Computed values

indium(I) chloride (InCl) (space group Cmcm, #63), (001) surface plane, thickness t = 11.2 Å by PBE -> EA 3.28 eV
(10-11)-oriented ilmenite-type sodium niobate surface (space group R-3, #148), thickness t = 8.9 Å by r²SCAN -> EA 2.52 eV
(11-20)-oriented AlCu2InO4 surface (space group P-3m1, #164), thickness t = 7.8 Å by LDA -> EA 4.77 eV
(001)-oriented monoclinic zirconia surface (space group P21/c, #14), thickness t = 5.2 Å by PBE -> EA 3.09 eV [lab value: ZrO2 (phase not stated): electron affinity 2.5 eV]
(0001)-oriented α-quartz germanium dioxide surface, thickness t = 5.7 Å by r²SCAN -> EA 5.80 eV
alumina (Al2O3) (space group R-3, #148), (11-20) surface plane, thickness t = 4.8 Å by LDA -> EA 3.99 eV [lab value: Al2O3 (amorphous): electron affinity 3 eV]
silicon (Si), (001) surface plane, H-passivated thin film, t = 5.4 Å by HSE06 -> EA 3.10 eV
1T-tin diselenide, 2D slab, 5 layers thick by r²SCAN+rVV10 -> EA 5.37 eV [lab value: SnSe2 (P-3m1): electron affinity 5.18 eV (n-type)]
(11-20)-oriented In2PSb surface (space group R3m, #160), thickness t = 8.8 Å by PBE -> EA 3.89 eV
Bi3SbTe4Se2, 2D slab by HSE06 -> EA 4.52 eV
(0001)-oriented β-silicon nitride surface, thickness t = 4.4 Å by vdW-DF-C09 -> EA 4.69 eV [lab value: Si3N4 (amorphous): electron affinity 2.1 eV]
wurtzite CdS (space group P63mc), (10-10) surface, 7.3 Å film by PBE -> EA 4.37 eV [lab value: CdS (P63mc): electron affinity 4.5 eV (approximate value)]
HZO (HfZrO4) (space group P21/m, #11), (010) surface plane, thickness t = 5.4 Å by HSE06@PBE -> EA 1.76 eV
TiSnSe4 (space group P21/m, #11), 2D slab, 2 layers thick by r²SCAN+rVV10 -> EA 5.49 eV
(11-20)-oriented CuPt-ordered Ga2PAs surface (space group R3m, #160), thickness t = 3.9 Å by HSE06@PBE -> EA 3.41 eV
LiAlO2 (space group P41212), (001) surface, 6.3 Å film by LDA -> EA 2.84 eV